Calculations on Ba4VN4 [P-1] with r2SCAN meta-GGA yield a volume of 22.8 Å³/atom.